Task: estimate the HSE06 hybrid DFT result for Rb2TiCl4 [I4/mmm, no. 139].
Answer: calculated lowest direct bandgap 2.74 eV

Q: What does r2SCAN+U give for NaPb2PuBr8 [P-1, no. 2]?
A: The calculated lowest direct bandgap is 1.94 eV and the calculated SOC-corrected band gap is 1.70 eV.

Task: estimate the HSE06 hybrid DFT result for K2Tl3NpS6 [C2/m, no. 12].
Answer: calculated lowest direct bandgap 1.73 eV, calculated SOC-corrected band gap 1.31 eV and calculated minimum direct band gap with spin-orbit coupling 1.37 eV

Task: estimate the HSE06 hybrid DFT result for TiOSCl6 [P-1, no. 2].
Answer: calculated lowest direct bandgap 3.70 eV and calculated SOC-corrected band gap 3.63 eV

Q: What does HSE06 hybrid DFT give for KPb2InCl6 [R3, no. 146]?
A: The calculated lowest direct bandgap is 3.63 eV, the calculated SOC-corrected band gap is 2.91 eV and the calculated minimum direct band gap with spin-orbit coupling is 3.18 eV.

Q: What does r2SCAN meta-GGA give for PbBi6O4(PO4)4 [P-1, no. 2]?
A: The calculated lowest direct bandgap is 4.05 eV and the calculated SOC-corrected band gap is 3.40 eV.

Q: What does HSE06 hybrid DFT give for As2Se3 [Pnma]?
A: The calculated lowest direct bandgap is 1.35 eV and the calculated SOC-corrected band gap is 1.26 eV.
When As2Se3 (amorphous) is measured, the optical gap is 1.76 eV (298 K, Tauc gap). When As2Se3 (phase not stated) is measured, the smallest direct gap is 2.0 eV (single crystal, 300 K, optical absorption).

Task: estimate the HSE06 hybrid DFT result for NaLi3ZnTeO6 [C2].
Answer: calculated lowest direct bandgap 4.84 eV, calculated SOC-corrected band gap 4.66 eV and calculated minimum direct band gap with spin-orbit coupling 4.85 eV

Task: estimate the HSE06 hybrid DFT result for C8H10Br2N6O2Zn [P-1, no. 2].
Answer: calculated lowest direct bandgap 4.52 eV and calculated SOC-corrected band gap 4.49 eV

Q: What does HSE06 hybrid DFT give for Ag2SeF6 [C2/m, no. 12]?
A: The calculated lowest direct bandgap is 4.55 eV and the calculated SOC-corrected band gap is 3.87 eV.

Task: estimate the HSE06 hybrid DFT result for SrSnS3 [Cmcm, no. 63].
Answer: calculated lowest direct bandgap 1.08 eV, calculated SOC-corrected band gap 1.08 eV and calculated minimum direct band gap with spin-orbit coupling 1.08 eV

Q: What does HSE06 hybrid DFT give for NaLuAs2O7 [C2, no. 5]?
A: The calculated lowest direct bandgap is 5.73 eV, the calculated SOC-corrected band gap is 5.68 eV and the calculated minimum direct band gap with spin-orbit coupling is 5.73 eV.

Task: estimate the r2SCAN meta-GGA result for LiTl2Np3O12 [R-3m, no. 166].
Answer: calculated lowest direct bandgap 1.09 eV and calculated SOC-corrected band gap 0.69 eV

Task: estimate the r2SCAN+rVV10 result for HgSbI3 [R-3].
Answer: calculated lowest direct bandgap 1.66 eV and calculated SOC-corrected band gap 1.31 eV

Q: What does HSE06 hybrid DFT give for C11H14ClN3O3S [P-1, no. 2]?
A: The calculated lowest direct bandgap is 2.75 eV and the calculated SOC-corrected band gap is 2.70 eV.

Q: What does GW (G0W0 from r2SCAN) give for PdZrF6 [R-3, no. 148]?
A: The calculated lowest direct bandgap is 5.52 eV, the QP weight at the VBM is 0.76 and the quasiparticle weight at the conduction band minimum is 0.74.